Calculated properties

r2SCAN meta-GGA gives Fe2AlSi in Fm-3m a rigidity modulus of 144 GPa and an E-modulus of 360 GPa.
HSE06 hybrid DFT gives Ga9Sb7Se9 in P3 a calculated energy gap of 1.3 eV.
r2SCAN meta-GGA predicts that the (10-10) surface of LaPt4Hg in P63mc has a γ_surf of 1.3 J m-2.
r2SCAN+rVV10 predicts that Cu3Ga in P63/mmc has a V/N of 12 Å3/atom.
r2SCAN meta-GGA predicts that a neutral aluminum monovacancy (V_{Al}) in HfAl8C7 in R-3m (under aluminum-rich conditions) has a defect formation enthalpy ΔHf of 4.4 eV.
band alignment (HSE06, as a correction to r2SCAN+rVV10) gives the (11-1) surface of MgAl2TeSe3 in Cm (against: water) a lesser of the H₂ and O₂ evolution margins in neutral water at the lowest-energy facet with the HSE06 hybrid functional of 0.09 eV.
DD-r2SCANH predicts that Al2VO4(PO4) in C2 has an offset of the lowest direct gap above the band gap computed with DD-r²SCANH of 0.13 eV.
r2SCAN meta-GGA predicts that a (010)-oriented surface of WSi3 in Cmcm has a γ_surf of 0.9 J m-2.
r2SCAN meta-GGA gives ZrTiNbN4 in P2/m a V/N of 12 Å3/atom.
r2SCAN meta-GGA gives UReB4 in Pbam a mass density of 12.54 g cm⁻³, a decomposition energy (negative if stable) of -10 meV/atom and a density of states at the Fermi level of 0.37 per eV per atom.
r2SCAN+U+rVV10 predicts that NaFeO2 in Pmmn has a mass density of 4.40 g cm⁻³. Measurements on NaFeO2 (phase not stated) find a density of 4.05 g/cm³.
HSE06+D3 gives ScAlTe3 in Cmc21 a V/N of 29 Å3/atom.
HSE06 hybrid DFT predicts that KLiTlMgSbSe4 in R3m has a calculated direct gap Eg^dir of 1.08 eV.
r2SCAN+rVV10 predicts that AsTe5 in Cmmm has a ΔEf of 0.1 eV atom⁻¹.
r2SCAN meta-GGA predicts that CuAl3PN5 in P21 has a rigidity modulus of 122 GPa and an E-modulus of 308 GPa.
r2SCAN meta-GGA predicts that Ca4UON4 in I4/m has a mass density of 5.33 g cm⁻³, a decomposition energy (negative if stable) of 19 meV/atom and a cohesion energy of 5.41 eV atom⁻¹.
r2SCAN meta-GGA gives Ti2Ta3Re3N12 in P-62m a ΔEf of -0.7 eV atom⁻¹.
r2SCAN+rVV10 gives CsAgZnGeP4 in I-4 a V/N of 25 Å3/atom.
r2SCAN meta-GGA predicts that Mg3Pt4Ag2Ga2Bi in I4/mmm has a V/N of 17 Å3/atom.
HSE06 hybrid DFT gives La5Ta2O12 in C2/m a calculated energy gap of 1.7 eV.
r2SCAN meta-GGA gives TaO(AsO4) in P21/c a mass density of 5.17 g cm⁻³, a decomposition energy (negative if stable) of -61 meV/atom and a cohesion energy of 5.76 eV atom⁻¹.
r2SCAN+rVV10 gives Si15C13O4 in I-4m2 a ΔEf of -0.8 eV atom⁻¹.
r2SCAN+rVV10 predicts that a neutral antimony monovacancy (V_{Sb}) in Sb7O6F3 in R3m (under antimony-rich conditions) has a defect formation enthalpy ΔHf of 0.6 eV.
r2SCAN meta-GGA predicts that Fe13Si3 in Pm-3m has a lowest energy change on exchanging the positions of two dissimilar atoms of -0.12 eV.
r2SCAN meta-GGA predicts that the (210) surface of Ba3Sc2Te2O12 in P42/mcm has a γ_surf of 1.2 J m-2.
r2SCAN+rVV10 gives orthorhombic MoTe2 a mass density of 7.46 g cm⁻³, a decomposition energy (negative if stable) of 15 meV/atom, a cohesion energy of 3.96 eV atom⁻¹ and a density of states at the Fermi level of 0.22 per eV per atom. Experimentally, MoTe2 (P63/mmc) has a density of 7.7 g/cm³ and a cohesive energy of 4.05 eV per atom (heats of formation).
r2SCAN+rVV10 gives KNaSi2O5 in P-1 a magnetic moment of 0.0 μB/atom.
r2SCAN+rVV10 predicts that NaInSn3Se2S6 in P-3m1 has a Wulff-shape surface energy Σγ_hkl A_hkl/ΣA_hkl of 0.36 J m-2, a Wulff area fraction of the main facet family of 37 %, a flatness of the crystal's equilibrium form of 2.15, an elongation of the Wulff shape of 1, a particle sphericity from the Wulff construction of 0.83 and a formation energy E_f of 5 nm NPs of -0.592 eV atom⁻¹.
r2SCAN meta-GGA predicts that Ba2AuAs in Fm-3m has a V/N of 32 Å3/atom.
r2SCAN meta-GGA predicts that Cd31Te32 in P-43m (NSP calculation) has a mass density of 5.66 g cm⁻³, a cohesion energy of 2.21 eV atom⁻¹ and a density of states at the Fermi level of 0.296 per eV per atom.
r2SCAN+rVV10 predicts that CsNbTe3 in P63/mmc has a ΔEf of -0.8 eV atom⁻¹.
r2SCAN meta-GGA predicts that Li2MgO2 in P-3m1 has a mass density of 2.77 g cm⁻³, a decomposition energy (negative if stable) of 29 meV/atom and a cohesion energy of 4.46 eV atom⁻¹.